Compound & Symmetry & System & Functional & Conduction-band effective mass [m_e] \\
\hline
CdMgZn2Se4 & P-42m, No. 111 & +2.4% equibiaxial strain in (110) & SCAN & 0.13 \\
Al2SeS & - & two-dimensional structure & r2SCAN & 0.53 \\
rock-salt MgS & Fm-3m, No. 225 & +2% equibiaxial strain in (001), other strain components zero & PBE & 0.34 \\
NaLiB2O4 & I-4, No. 82 & at 3 GPa & PBE & 0.65 \\